When Ta-site Zn in M-type lutetium tantalate (space group C2/c, no. 15) (1 of 4 replaced) is calculated with HSE06 hybrid DFT (remark: doubtful: it includes the strain energy of another functional's geometry), the substitution energy is 11.94 eV.
We ran r2SCAN+rVV10 on Mn-site Cu in tetragonal intermetallic CrMnPd6 (space group P4/mmm, no. 123) (1 of 4 replaced) and found that its substitution energy is 1.27 eV.
When Te-site I in hexagonal Y4As3Te (space group P63/mmc, no. 194) (1 of 6 replaced) is calculated with r2SCAN meta-GGA, the substitution energy is 1.05 eV.
We ran r2SCAN+rVV10+SOC on In-site Zn in hexagonal indium aluminum carbide (InAl2C) (space group P63/mmc, no. 194) (1 of 8 replaced) and found that its substitution energy is 0.28 eV.
We ran DFT (PBEsol) on Ga-site Al in hexagonal intermetallic BaPd3Ga2 (space group P6/mmm, no. 191) (1 of 12 replaced) and found that its substitution energy is -0.09 eV.
When N-site O (site 3 of 4) in tetragonal ordered Hf1.5Ti1.5CN2 (space group P4mm, no. 99) (1 of 16 replaced) is calculated with HSE06 hybrid DFT (remark: doubtful), the substitution energy is -1.70 eV.
When Ga-site Sn in trigonal intermetallic Zr6CuGa2 (space group P31m, no. 157) (1 of 12 replaced) is calculated with HSE06 hybrid DFT (remark: doubtful: the cells may differ in a second way, such as a distortion that only some of them made, so their differences needn't come from the stated change), the substitution energy is -0.34 eV.
When In-site Hg (6-fold site) in hexagonal intermetallic In7Sn3 (space group P63mc, no. 186) (1 of 28 replaced) is calculated with HSE06 hybrid DFT, the substitution energy is -0.07 eV.